Simulation summary

When rhombohedral In<sub>2</sub>Ir<sub>3</sub>Zr<sub>2</sub> in R-3m is calculated with r2SCAN+D3(BJ)-ATM, the electronic density of states near the Fermi level (within about 0.4 eV) is 0.306 states/eV per atom.
When the (110) surface plane of MgAgAs-type NiErSb (film thickness 6.6 Å) is calculated with PBEsol, the mean NN distance is 2.607 Å, the distance between the top and bottom atomic planes of the slab is 4.579 Å and the shortest interatomic distance d<sub>min</sub> is 2.547 Å.